Compound; Symmetry; Method; Conduction-band effective mass [m₀]
SrAsH; R3m; GLLB-SC; 0.41